First-principles data

bare Rh(111), surface Rh atom (bonded to 9 Rh, and to N and Zr of the adsorbate; 0.2 Å above the adsorbate-free surface's top heavy atom; one of 3 alike) beside intact adsorbed Zr(NMe2)4, coverage 1.01 per nm²; r2SCAN on r2SCAN+rVV10 geometries; initial-state Bader charge of Rh (no core hole): -0.02 e; final-state partial charge on Rh from Bader analysis, including the charge of the core hole: -0.11 e